1. AgCdY₂ in Fm-3m: GGA-PBEsol electronic density of states near the Fermi level (within about 0.4 eV) 0.991 states/eV per atom
2. CGeMnZr in P-6m2: GGA-PBEsol electronic density of states near the Fermi level (within about 0.4 eV) 0.475 states/eV per atom, spin polarisation of the electronic states near the Fermi level -16.35 %, largest local magnetic moment (spin contribution) 1.242 μB
3. fluorite-type In₂Pt: MS0 electronic density of states near the Fermi level (within about 0.4 eV) 0.375 states/eV per atom
4. Pd6SnPb in Fm-3m, 1 + 1 superlattice: vdW-DF3-opt2 (remark: doubtful: the k-mesh, or the interpolation on it, may be too coarse) electronic density of states near the Fermi level (within about 0.4 eV) 0.449 states/eV per atom
5. Nb3TaTiMo2 in R3m, 1 + 1 superlattice: GGA-PBEsol electronic density of states near the Fermi level (within about 0.4 eV) 1.089 states/eV per atom, highest Gamma-point phonon wavenumber of the calculated cell 248.5 1/cm
6. NiRhTa₂ in Pmm2, m/n superlattice, m = 1, n = 1: r²SCAN+rVV10 electronic density of states near the Fermi level (within about 0.4 eV) 0.874 states/eV per atom
7. 4Hb-S₂Ta: optB88-vdW electronic density of states near the Fermi level (within about 0.4 eV) 0.529 states/eV per atom
8. Hf2Ti2In2AlGa in Pmm2, 1 + 1 superlattice: r²SCAN electronic density of states near the Fermi level (within about 0.4 eV) 0.664 states/eV per atom
9. CsKTlGaPb2 in Pmm2, 1 + 1 superlattice: r²SCAN electronic density of states near the Fermi level (within about 0.4 eV) 0.318 states/eV per atom
10. HfNiAuSi2 in I-4m2: r²SCAN electronic density of states near the Fermi level (within about 0.4 eV) 0.330 states/eV per atom
11. CdMgNSc in P2/m, m/n superlattice, m = 1, n = 1: GGA-PBEsol electronic density of states near the Fermi level (within about 0.4 eV) 0.727 states/eV per atom
12. ordered ZrSnS₂Se₁.₅Te₀.₅ in P3m1, m/n superlattice, m = 2, n = 2: HSE06+D3(BJ) electronic density of states near the Fermi level (within about 0.4 eV) 0.139 states/eV per atom
13. GaMo₃RhV₃ in R3, m/n superlattice, m = 1, n = 1: r²SCAN electronic density of states near the Fermi level (within about 0.4 eV) 1.050 states/eV per atom
14. AgCd₅ in P4/mmm: GGA-PBEsol electronic density of states near the Fermi level (within about 0.4 eV) 0.347 states/eV per atom
15. HfZrTi2Ge2 in P4mm, 1 + 1 superlattice: LDA (VWN) electronic density of states near the Fermi level (within about 0.4 eV) 0.818 states/eV per atom
16. PdSn₄ in Ccce: vdW-DF-cx electronic density of states near the Fermi level (within about 0.4 eV) 0.393 states/eV per atom